Calculated properties

According to r2SCAN, an In atom (bonded to 5 O; to 6 O without the defect; 2.37 Å from the defect) at an O vacancy (charge +2; the missing O was bonded to 1 In, 1 Ga and 2 Zn; nearest metals In at 2.4 Å, Zn at 2.4 Å, Ga at 2.6 Å, Zn at 3.0 Å and Zn at 3.2 Å) in a-InGaZnO4 (cooling rate 270 K/ps) (remark: not checked against measurements; a learned potential made the glass; without the cell's charged background, about 0.2 eV higher per unit of positive charge; with the core hole its sign may differ) has an initial-state In 1s binding-energy shift (relative to its element's mean in the defect-free film) of -0.53 eV and an initial-state In 1s binding-energy shift (relative to the same atom without the defect) of 0.40 eV.